crystal & space group & system & method & remark & result \\
\hline
gas-phase reaction Sr(NEtMe)2 → Sr(NEtMe) + NEtMe & - & - & a collision-limit estimate on r2SCAN-D4//PBE0-D3(BJ) & not checked against measurements & maximum possible log10 k∞ at 200 °C, k∞ in s⁻¹ -6.3; maximum possible log10 k∞ at 300 °C, k∞ in s⁻¹ -1.7; maximum possible log10 k∞ at 400 °C, k∞ in s⁻¹ 1.5 \\
2H-phase WS2 (P63/mmc) with 2% Nb-for-W substitution (dopant concentration 3.7×10²⁰ cm⁻³) & - & layered bulk, neutral dopants in a periodic supercell, undoped r2SCAN+rVV10 lattice parameters, without SOC & r2SCAN on r2SCAN+rVV10 geometries & not checked against measurements & E_V − E_F (undoped host with the same number of holes in jellium) 0.268 eV \\
the gas-phase dissociative electron attachment e⁻ + CBrI2 → CI2⁻ + Br & - & - & B2GP-PLYP-D3(BJ)//ωB97X-D3(BJ) & not checked against measurements & thermodynamic threshold energy at 0 K 0.31 eV \\
the gas-phase ion-pair formation e⁻ + SiMeI3 → SiI3⁻ + CH3⁺ + e⁻ & - & - & ωB97M-V//ωB97X-D3(BJ) & not checked against measurements & thermodynamic threshold energy at 0 K 10.08 eV \\
4H-silicon carbide & - & F_i, 4H polytype, -1 charge state, defect concentration 1×10²⁰ cm⁻³, free-carrier scattering neglected, directionally averaged & r2SCAN + T-matrix and Boltzmann transport & this method missed its lab check on dopants that give free carriers; the defect's scattering is probably a little low & lattice thermal conductivity reduction at 300 K 31 %; defect contribution to the thermal resistivity at 300 K 1.0 m K/kW \\
amorphous multicomponent oxide with In, Ga and Zn cations in a mole ratio of 2:1:3 & - & O atom (bonded to 2 In and 1 Zn; 3.01 Å from the defect) at an O vacancy holding one H (charge -1; as H on metal; the missing O was bonded to 2 In and 1 Zn; nearest metals Zn at 1.8 Å, In at 2.1 Å, In at 2.3 Å, In at 3.3 Å and In at 3.4 Å) & LAK on r2SCAN geometries & such values missed their lab check; a learned potential made the glass; metals trap two of the electrons, and in HSE06 such forms are almost never as stable as charge +1; includes a lasting rearrangement of the glass & oxygen-17 quadrupolar coupling C_Q 4.40 MHz \\
H⁺ dissociation from aqueous [NbF5(OH)]⁻ to form [NbOF5]²⁻ & - & - & r2SCAN-D4/SMD//B3LYP-D4 with 12 explicit outer waters & the same calculation in ωB97M-V/SMD missed its lab check; the method's mean absolute error on like measurements is 2.6 log units & acid ionization constant (pK_a) at 25 °C 0.8 \\
gas-phase oxidative addition Rh(EtCp) + HCl → RhH(EtCp)Cl & - & - & ωB97X-D3(BJ) & - & Rh Hirshfeld charge (first reactant) 0.23 e; length of the reacting Cl–H bond in the second reactant 1.28 angstrom; second-reactant Mayer bond order for the Cl–H bond that undergoes reaction 0.99; Hirshfeld charge of the chlorine atom in the second reactant -0.13 e \\
bare Ru(0001) & - & Cl atom (in Cl4W; bonded to W) of the adsorbed product of the step WCl5 → WCl4* + Cl*, coverage 0.99 per nm² & r2SCAN+rVV10 & the product may have lower forms & length of the Cl–W bond 2.29 angstrom; height above the topmost non-hydrogen atom of the adsorbate-free surface 3.7 angstrom \\
missing oxygen atom in a low-density amorphous InGaZnO4 network of 5.53 g/cm³ & - & per-site values, averaged & HISS + transition-state theory with r2SCAN prefactors & a learned potential made the glass; not checked against measurements & common logarithm of the vacancy jump frequency in s⁻¹ over the lowest barrier, charge state +2, at 100 °C 2.8; common logarithm of the vacancy jump frequency in s⁻¹ over the lowest barrier, charge state +2, at 250 °C 5.7; common logarithm of the vacancy jump frequency in s⁻¹ over the lowest barrier, charge state +2, at 400 °C 7.3 \\
gas-phase dissociative electron attachment e⁻ + GaMe2(SiCl3) → GaMe2 + SiCl3⁻ & - & - & PBE0-D3(BJ)//ωB97X-D3(BJ) & not checked against measurements & thermodynamic threshold energy at 0 K 0.24 eV \\
gaseous TeF3 & - & name: tellurium trifluoride & ωB97X-D3(BJ) & - & ZPE correction 0.148 eV \\
gaseous Mo(N2) & - & name: (dinitrogen)molybdenum & ωB97X-D3(BJ) & - & harmonic vibrational frequency of mode 1 of 3 (ascending order) 15 cm^-1; harmonic vibrational frequency of mode 2 of 3 (ascending order) 60 cm^-1; harmonic vibrational frequency of mode 3 of 3 (ascending order) 2493 cm^-1 \\
product complex for the gas-phase protonolysis reaction Pt(CH2CHCH2)2 + HCOOH → Pt(CH2CHCH2)(HCOO) + CH3CHCH2 & - & S = 0 & ωB97X-D3(BJ) & - & r(Pt–C) of the scissile bond 2.18 angstrom; Mayer bond order of the Pt–C bond broken in the reaction 1.11; r(H–O) of the scissile bond 4.81 angstrom; Mayer bond order of the H–O bond broken in the reaction 0.00; r(Pt–O) for the bond made in the reaction 2.09 angstrom; Pt-O Mayer bond order (bond formed by the reaction) 0.56 \\
N diffusion along the Σ11 (113)[1-10] symmetric tilt grain boundary in fcc Rh & - & - & r²SCAN & this method missed its lab check & relative stability of substitutional N (energy above the lowest-energy N state there) 1.04 eV; E(N_i) − E(most stable N state there) 0.00 eV \\
adsorbate-free Si(100) with buckled Si-Si dimers in a p(2×2) arrangement & - & Hf atom (in Cl2Hf; bonded to 2 Cl, and to 3 Si of the surface) of reacted HfCl4 (split into Cl2Hf (on Si) and 2 × Cl (on Si)), surface concentration Γ = 0.85 nm⁻² & r2SCAN ΔSCF on r2SCAN+rVV10 geometries & not checked against measurements; other products may be lower; less sure for a transition metal in a compound & Hf 4f7/2 CLS in the initial-state approximation, relative to Hf bonded to 4 Cl in an isolated HfCl4 molecule -0.70 eV \\
cubic Y2O3 & Ia-3 & interstitial O, charge -2, atom: Y with 7 O at 2.22 to 2.51 Å, 2.2 Å from the defect & r²SCAN & - & ground-state partial charge on yttrium from Bader analysis 2.21 e; Δq_Bader(Y) relative to the pristine bulk 0.01 e \\
hydroxylated monoclinic ZrO2(-111), with 4.5 bridging OH per nm², carrying the product of MoCl5 → MoCl4* + Cl* & - & reaction MoCl4* + H2 → MoHCl3* + HCl, A = 1.33 nm², P = 10 Pa & transition-state theory on HSE06-D3(BJ)//r2SCAN+rVV10 & not checked against measurements; an unconfirmed saddle; the precursor's own reaction is doubtful; the reference surface relaxed to a lower form; with estimated vibrations & log10(r_net / s⁻¹) per site at 150 °C, competing reactions neglected -14.6; log10(r_net / s⁻¹) per site at 250 °C, competing reactions neglected -11.2; log10(r_net / s⁻¹) per site at 350 °C, competing reactions neglected -8.9; log10(r_net / s⁻¹) per site at 450 °C, competing reactions neglected -7.2 \\
Al8Mo3 & C2/m & Al on Mo's site, the 4i Mo site, cell with β = 101° & PBEsol + defect scattering theory & not checked against measurements; only the initial slope, as a whole at.% may add far less; may not be converged with the cell's size & direction-averaged residual resistivity per atomic percent in the dilute limit 3540 μΩ cm per at.% \\
a-SiO2 (4.1 OH/nm²) & - & reaction O-[C6H15Si]* + Hf(NMe2)4 → O-Hf(NMe2)3* + [C6H15Si]NMe2 (Hf(NMe2)4 = tetrakis(dimethylamido)hafnium) at a full inhibitor layer of butyl(dimethylamino)dimethylsilane (bound by SiMe2(nBu)(NMe2) + H* → SiC6H15* + C2H7N; 2.1 per nm²), A = 1.45 nm², P = 10 Pa & transition-state theory on optB88-vdW//r2SCAN+rVV10 & not checked against measurements; from a constrained structure, not a true saddle; one patch of a glass that a learned potential made; the separated products may be too high; the slab has a lower form; the true top may be higher; with estimated vibrations & log10(r_net / s⁻¹) per site at 150 °C, competing reactions neglected -16.7; log10(r_net / s⁻¹) per site at 250 °C, competing reactions neglected -14.5; log10(r_net / s⁻¹) per site at 350 °C, competing reactions neglected -13.0 \\
unsupported 8-cation-layer (101) slab cleaved from ferroelectric o-HfO2 (Pca21) & - & c as polar axis, positive polar surface functionalized with OH⁻ and negative one with H⁺, areal density 2 per 36 Å² each & r2SCAN+rVV10 & not checked against measurements & relative polar displacement (film center/bulk, along P_bulk) 204 %; magnitude of the in-plane cation off-centering relative to the anions at the slab center 0.404 angstrom; polar shift of the cation sublattice against the anion sublattice at the slab center, toward the positive face 0.425 angstrom \\
vapor-phase SiH2(CO) splitting into neutral SiH2 and CO fragments & - & - & CCSD(T)//ωB97X-D3(BJ) & not checked against measurements & bond dissociation energy at 0 K 0.92 eV \\
a Si dangling bond (backed by three O) near the interface of SiO2 on Si0.5Ge0.5(001) strained to Si & - & 3.6 Å into the amorphous SiO2 from interface 2, total charge 0, reaction: Si• + HF → Si-F + H & HSE06 + transition-state theory with a kT/h prefactor & one path at one site in one model; the released atom ends up bonded, not free; not checked against measurements & base-10 logarithm of the zero-point-corrected forward rate in s⁻¹ at 125 °C 1.4; base-10 logarithm of the zero-point-corrected forward rate in s⁻¹ at 400 °C 6.3 \\
CH3NH2* on W(110) & - & - & detailed balance with unit sticking on RPBE//rev-vdW-DF2 & the same calculation in rev-vdW-DF2 missed its lab check on binding energies & log10 of the thermal desorption rate constant k_des in s⁻¹ at 200 °C 9.4; log10 of the thermal desorption rate constant k_des in s⁻¹ at 300 °C 10.6; log10 of the thermal desorption rate constant k_des in s⁻¹ at 400 °C 11.4 \\